Calculated properties

At the DFT-PBEsol level, the (001) surface of Mg2IrZn2 in C2/c (film thickness 13.2 Å) shows a surface energy per unit area of 1.28 J/m^2.

According to DFT (r2SCAN), a two-dimensional (2D) nanosheet of ordered MoS1.4Se0.2Te0.4 has an a-axis lattice constant of 3.270 angstrom, a length of lattice vector b of 28.11 angstrom and a vertical height h between the lowest and highest atoms of 4.011 angstrom.

According to DFT (r2SCAN), HfSiGe5C7 in Cm has a theoretical band gap of 1.65 eV.

According to GAM, AuAg8 in I4/mmm has a DOS within ~0.2 eV of EF of 0.255 states/eV per atom.

According to DFT-PBEsol, Co2Pd5AuNi6 in C2 has a density ρ of 11.36 g/cm^3, a mean nearest-neighbour distance of 2.486 angstrom, an a-axis lattice constant of 4.408 angstrom, a length of lattice vector b of 18.80 angstrom, a c of 4.408 angstrom and an interaxial angle β in the conventional cell of 106.2 °.

At the optB88-vdW level, the (110) surface of LaSc5Rh4 in P4/mmm (film thickness 9.1 Å) (remark: doubtful: it includes the strain energy of another functional's geometry) shows a surface energy per unit area of 1.46 J/m^2.

At the hybrid DFT (HSE06) level, a neutral platinum-on-silicon antisite in LaPt2ZnSi in P4/nmm (calculated in a cell of 30 atoms) shows a DOS within ~0.4 eV of EF of 0.491 states/eV per atom.

According to hybrid DFT (HSE06), the (100) surface of ScPtCu in I4mm (film thickness 6.7 Å) has a DOS within ~0.2 eV of EF of 0.374 states/eV per atom.

According to SevenNet-l3i5 (machine-learned potential), the (010) surface of HNiOCl in R3m (film thickness 4.9 Å) has a surface energy per unit area of 0.50 J/m^2.

At the rev-vdW-DF2 level, ordered Hf0.5Zr0.5Cl4 in P2 (remark: doubtful) shows an effective mass of electrons of 5.20 mₑ.

According to DFT (r2SCAN), a neutral Ba vacancy in BaSrMg2Si2 in P4mm (24-atom cell, from the pure elements) has an E_f of 2.83 eV.

According to PET-OMat-S (machine-learned potential), the (100) surface of UPS in P4/nmm (film thickness 3.7 Å) has a surface energy per unit area of 0.91 J/m^2.

At the DFT (r2SCAN) level, As substituting for O in geikielite (MgTiO3) in R-3 (1 in 24) shows a total magnetic moment per cell of 1 Bohr magnetons and a maximum local spin moment of 0.398 Bohr magnetons.

At the DFT (r2SCAN) level, the (10-11) surface of Rh2Co3 in R-3m (film thickness 6.7 Å) shows a workfunction of 4.53 eV.

According to DFT-PBEsol, selenium-site antimony in CsHSe in R3m (1/16 substitution) (remark: doubtful: the result may have an error that comes from the set-up or the analysis) has a maximum local spin moment of 0.067 Bohr magnetons.

At the DFT (r2SCAN) level, a neutral Sn vacancy in Cs2BaSn2Te4 in C2/m (27-atom cell) (remark: doubtful) shows a total magnetic moment per cell of 0.363 Bohr magnetons and a maximum local spin moment of 0.201 Bohr magnetons.